{"compound": "surface reaction MoOF₄_ads → MoF₄_ads + O_ads on Mo(110) with 10.7 × 10¹⁴ cm⁻² of preadsorbed O", "system": "1.12 nm² cell", "method": "harmonic transition-state theory on optB88-vdW//rev-vdW-DF2", "remark": "the same calculation in rev-vdW-DF2 missed its lab check on clean surfaces' barriers; the layer has a lower arrangement that the search missed; the layer rearranges into a higher form than its reference, and a lower one may exist; may be too fast, as any rise to the separated fragments isn't counted", "log10(reaction probability per collision from the gas) at 300 °C, site blocking by the layer ignored": 0.0}
{"compound": "conversion of adsorbed CH₃CH(CH₃)OH to adsorbed CH₃CH(CH₂)OH plus adsorbed hydrogen on Ru(0001) covered beforehand by 1.3 DMPD per nm²", "system": "1.59 nm² cell, dmpd: 2,4-dimethylpentadienyl", "method": "harmonic transition-state theory on rev-vdW-DF2", "remark": "this method missed its lab check on clean surfaces' barriers; any barrier to entering the layer is left out; may be too fast, as any rise to the separated fragments isn't counted", "log10(reaction probability per collision from the gas) at 300 °C, site blocking by the layer ignored": -2.8}